DFT results

Q: What does r²SCAN-D4/SMD//B3LYP-D4 give for the aqueous cleavage of the Si-N bond of Si(CH3)(NH2)2-NHSiH3 (a cluster model of SiCN) by OH⁻ (3 further explicit waters, etchant at 1 mol/L, an alternative to the lowest path found, associative path) (remark: this method missed its lab check; ωB97M-V's Si-N barriers are far below those from measured etch rates)?
A: The Gibbs energy barrier at 25 °C (largest rise from the reactants or any minimum reached first) is 65.6 kJ/mol.

Q: What does transition-state theory on HSE06-D3(BJ)//r²SCAN+rVV10 give for the reaction BCl3 → BCl2* + Cl* (opening one of the surface's Si-O bonds) on amorphous SiO2 after drying, with exposed, strained Si and a free OH coverage of 1.4 per nm² (1.45 nm² surface unit cell, gas-phase pressure of 10 Pa) (remark: r2SCAN+rVV10 missed its lab check on sticking probabilities; one patch of a glass that a learned potential made; the product can fall back, so it assumes a further step that takes 1 s; the slab has a lower form)?
A: The log10 of the net rate per site in s⁻¹, ignoring competing reactions (150 °C) is 3.5, the log10 of the net rate per site in s⁻¹, ignoring competing reactions (250 °C) is 3.0, the log10 of the net rate per site in s⁻¹, ignoring competing reactions (350 °C) is 1.6 and the log10 of the net rate per site in s⁻¹, ignoring competing reactions (450 °C) is -0.2.

Task: estimate the PBE0-D3(BJ) result for the gas-phase reaction AlMe2(OiPr) → AlHMe2 + Me2CO.
Answer: magnitude of the transition state's imaginary frequency 186 cm-1, C-H distance in the transition state (breaking bond) 2.179 Å, Al-O distance in the transition state (breaking bond) 1.965 Å and Al-H distance in the transition state (forming bond) 1.652 Å

Q: What does PBEsol on r²SCAN geometries give for the model's 2 Hf atoms bonded to eight O in the amorphous HfO2 in a stack of TaN(001)/a-HfO2/TaN(001) MIM structure (remark: atoms' shifts narrowly missed their lab check; one small model of the interface; the shift's zero is unsure by a few tenths of an eV; the frozen core made Hf's shifts 21% too large in test molecules)?
A: The mean initial-state Hf 4f binding-energy shift (relative to the mean line 3 to 5.5 Å from the metal in the amorphous HfO2) is 0.10 eV, the lowest initial-state Hf 4f binding-energy shift (relative to the mean line 3 to 5.5 Å from the metal in the amorphous HfO2) is 0.00 eV and the highest initial-state Hf 4f binding-energy shift (relative to the mean line 3 to 5.5 Å from the metal in the amorphous HfO2) is 0.19 eV.

Task: estimate the HSE result for Au5Sn [R32] (r2SCAN structure).
Answer: ballistic conductance per area (across the (0001) plane) 0.471 ×10¹⁵ S/m², ballistic conductance per area (across the (10-10) plane) 0.640 ×10¹⁵ S/m², ballistic conductance per area (across the (11-20) plane) 0.635 ×10¹⁵ S/m² and ballistic conductance per area (across the (10-11) plane) 0.617 ×10¹⁵ S/m²

Q: What does rev-vdW-DF2 give for Ta((CH3)3CN)(HN(CH3)2)(NH2) adsorbed on N-terminated ε-TaN(10-11)?
A: The net Bader charge on the adsorbate is 0.04 e, the work function change on adsorption (one adsorbate per 1.96 nm²) is -1.12 eV and the highest harmonic wavenumber of the adsorbate is 3402 cm-1.

Task: estimate the optB88-vdW//r²SCAN+rVV10 result for MoO2Cl2 adsorbed on a full inhibitor layer of 1,2-ethanedithiol (bound by ethanedithiol + OH* → C2H5S2* + H2O; 2.7 per nm²) on OH-terminated amorphous Al2O3 (7.2 OH nm⁻²) (A = 1.11 nm² per cell) (remark: not checked against measurements; includes a rearrangement of the surface; one patch of a glass that a learned potential made; the slab has a lower form).
Answer: molecular adsorption energy (negative if bound) -1.10 eV

Q: What does r²SCAN give for an O vacancy defect (Vac_{O}) in zircon-type hafnium orthosilicate (M_tot = 0 μ_B at q = 0, M_tot = 1 μ_B at q = -1) (remark: one charge is never the lowest (negative U))?
A: The mass-weighted displacement ΔQ between the charge states (0/-1) is 5.46 amu^½ Å and the largest displacement of an atom between the charge states (0/-1) is 0.37 Å.

Task: estimate the r²SCAN result for an O atom (bonded to 2 In and 1 Zn; 3.78 Å from the defect) at interstitial H (charge +1; as a hydroxyl; nearest metals Ga at 2.3 Å, Zn at 2.5 Å, Zn at 2.6 Å, Ga at 2.6 Å and Zn at 2.8 Å) in melt-quenched amorphous InGaZnO4 (quench rate 270 K/ps) (remark: not checked against measurements; a learned potential made the glass; includes a lasting rearrangement of the glass; without the cell's charged background, about 0.2 eV higher per unit of positive charge; with the core hole its sign may differ).
Answer: initial-state O 1s binding-energy shift (relative to its element's mean in the defect-free film) -0.39 eV and initial-state O 1s binding-energy shift (relative to the same atom without the defect) 0.01 eV

Q: What does r²SCAN+rVV10 give for polar orthorhombic (Pca21) ZrO2 with Ce on 6.25% of the cation sites ((111) film at +3% biaxial strain, one quasi-random Zr30Ce2O64 cell, uniform polarization reversal with oxygen crossing the cation planes, through Pbcm) (remark: not checked against measurements)?
A: The switching barrier is 158.5 meV per formula unit, the energy of the reversed state relative to the start, with the dopants left in place is -8.8 meV per formula unit, the spontaneous polarization (half the charge switched along c) is 77.4 μC/cm² and the spontaneous polarization (normal to the film) is 43.6 μC/cm².

Q: What does HSE06-D3(BJ)//r²SCAN+rVV10 give for the reaction N-H* + Hf(NMe2)4 → N-Hf(NMe2)3* + HNMe2 (Hf(NMe2)4 = tetrakis(dimethylamido)hafnium) at a full inhibitor layer of 2,2,6,6-tetramethyl-3,5-heptanedione (enol) (bound by Hthd + NH2* → C11H19O2* + NH3; 1.7 per nm²) on a-Si3N4 surface bearing 4.3 NH2 groups and 4.3 NH groups per nm² (A = 1.16 nm² per cell) (remark: not checked against measurements; from a constrained structure, not a true saddle; its edge-sharing tetrahedra may be unusually reactive; one patch of a glass that a learned potential made; the slab has a lower form)?
A: The transition-state energy (relative to the separated reactants) is 5.55 eV, the activation barrier (from the adsorbed state) is 6.24 eV and the shift of the transition-state energy by the inhibitor (inhibited less uninhibited surface, each at its best site) is 6.48 eV.

Task: estimate the transition-state theory on r²SCAN+rVV10 result for the reaction O-H* + HfCp(NMe2)3 → O-Hf(C5H5)(NMe2)2* + HNMe2 (HfCp(NMe2)3 = (cyclopentadienyl)tris(dimethylamido)hafnium) at a full inhibitor layer of hexafluoroacetylacetone (enol) (bound by Hhfac + OH* → C5HO2F6* + H2O; 2.5 per nm²) on OH-terminated amorphous HfO2 (6.7 OH nm⁻²) (1.19 nm² surface unit cell, gas-phase pressure of 10 Pa) (remark: not checked against measurements; from a constrained structure, not a true saddle; one patch of a glass that a learned potential made; with estimated vibrations).
Answer: log10 of the prefactor of the reaction from the adsorbed state in s⁻¹ (250 °C) 8.1 and log10 of the rate constant of the reaction from the adsorbed state in s⁻¹ (250 °C) -34.2

Task: estimate the HSE06 on r²SCAN geometries result for an In atom (neighbours O at 2.14, 2.15, 2.18 and 2.21 Å; nearest metal In at 3.09 Å; 1.96 Å from the defect) with the most spin in its sphere at an O vacancy (charge +1; the missing O was bonded to 2 In and 1 Zn; nearest metals In at 2.0 Å, Zn at 2.1 Å, In at 2.2 Å, Ga at 3.5 Å and In at 3.5 Å) in amorphous InGaZnO_x (In/Ga/Zn molar ratio 4/2/3) (remark: a learned potential made the glass; it may ionize in a larger cell; this form is never the stable one in HSE06).
Answer: net s spin on the atom (in its PAW sphere) 0.122 electrons, net p spin on the atom (in its PAW sphere) 0.049 electrons and net d spin on the atom (in its PAW sphere) 0.007 electrons

Task: estimate the GGA-PBEsol result for a single Ir adatom on Ti(0001) under 1.5% of biaxial tension (remark: the same calculation in r2SCAN+rVV10 missed its lab check on metal adatoms).
Answer: adsorption energy from the free atom (negative if bound) -9.239 eV

Q: What does r²SCAN-D4//ωB97X-D3(BJ) give for the gas-phase EI fragmentation pathway MoOFCl + e⁻ → MoOF + Cl⁺ + 2e⁻ (remark: not checked against measurements)?
A: The thermochemical threshold energy at 0 K is 17.43 eV.

Task: estimate the PBE0-D3(BJ) result for the gas-phase reaction Ge(triaz)2 → Ge(triaz) + triaz (triaz: 1,3-diisopropyltriazenido).
Answer: shortest Ge-N distance to the leaving ligand in the reactant 1.970 Å, longest Ge-N distance to the leaving ligand in the reactant 2.272 Å, total Wiberg-Mayer bond order to the leaving ligand 1.07, Bader charge on the leaving ligand in the reactant -0.60 e and electronic dissociation energy to unrelaxed fragments 338 kJ/mol

Q: What does ωB97M-V//r²SCAN+rVV10 give for the ligand transfer F* + HCl → Cl* + HF, which hands Cl to a top Mg atom (originally bonded to 5 F) on MgF2(110) (1.58 nm² cell) (remark: not checked against measurements; the ligand ends on another atom)?
A: The reaction energy (from the separated reactants to the separated products) is 0.32 eV.

Q: What does HSE06 on r²SCAN+rVV10 geometries give for t-Hf0.5Zr0.5O2 (space group P42/nmc) with 3.12% Ge on cation sites and 1.56% uncompensated V_O per O site (cell and ions relaxed to zero stress, single Zr16Hf15GeO63 SQS cell) (remark: not checked against measurements; the tetragonal cell is distorted, and is tetragonal only on average)?
A: The calculated band gap (counting any defect levels) is 4.0 eV.

Q: What does ωB97M(2)//PBE0-D3(BJ) give for the gas-phase reaction SnH3(OtBu) → SnH3(OH) + Me2C=CH2 (remark: not checked against measurements)?
A: The reaction enthalpy at 298 K is 62.0 kJ/mol.

Q: What does ωB97X-D3(BJ) give for the gas-phase ligand-exchange TS for Ni(CH2CHCH2)2 + SiH2Cl2 → Ni(CH2CHCH2)Cl + SiH2ClCH2CHCH2 (on the singlet surface)?
A: The Ni-C distance (breaking bond) is 2.01 Å, the Ni-C Mayer bond order (breaking bond) is 1.52, the Si-Cl distance (breaking bond) is 2.50 Å, the Si-Cl Mayer bond order (breaking bond) is 0.44, the Ni-Cl distance (forming bond) is 2.28 Å and the Ni-Cl Mayer bond order (forming bond) is 0.60.

Q: What does TASK on r²SCAN geometries give for Ge-substituted InP (F-43m, P-site dopant fraction 6.25%, dopant concentration 1.2×10²¹ cm⁻³) (periodically repeated neutral impurity, at the pure host's r2SCAN+rVV10 lattice constants, SOC not included) (remark: not checked against measurements)?
A: The spectral weight kept by the unfolded band (at the Fermi surface) is 62 %, the share of the band on Ge (at the Fermi surface) is 17 % and the share of the band on the replaced atom before doping (at the Fermi surface) is 4.6 %.

Task: estimate the r²SCAN result for the TiN(111) (B1, N-terminated)/Al(111) (A1) heterojunction (listed bottom to top, strain ≤ 3%, close-packed rows parallel) (remark: an idealized interface).
Answer: net Bader charge per area of the lower TiN -20.6 e/nm² and net Bader charge per area of the upper Al 20.6 e/nm²

Q: What does r²SCAN+rVV10 give for polar orthorhombic (Pca2_1) HfO2, La on 6.25% of cation sites, compensating O vacancies on 1.56% of O sites, uncompensated O vacancies on 1.56% of O sites (stress-free, one Hf30La2O62 SQS, monodomain, 1 = long axis, 3 = polarization direction with fluorite as the nonpolar reference) (remark: not checked against measurements)?
A: The elastic constant C11 is 369 GPa, the elastic constant C22 is 373 GPa, the elastic constant C33 is 370 GPa, the elastic constant C23 is 124 GPa, the elastic constant C13 is 111 GPa and the elastic constant C12 is 143 GPa.

Task: estimate the optB88-vdW//rev-vdW-DF2 result for Al3Sc(111) slab with Al/Sc termination carrying adsorbed Al(N(CH3)2)3 (remark: the same calculation in rev-vdW-DF2 missed its lab check).
Answer: adsorption energy (negative if bound) -2.14 eV and formation energy (against Al(s), CH4(g), NH3(g) and H2(g)) 2.49 eV